PBEsol on HSE06 geometries run on diamond cubic Si (Fd-3m), Ga on Si's site next to Ga on Si's site, charge -1, spin 1/2, about D3d symmetry, nucleus: Ga with 3 Si at 2.38 Å and 1 Ga at 2.59 Å, part of the defect and with the most spin, mean of 2 alike finished: net spin within the atom's Voronoi cell = 0.197 electrons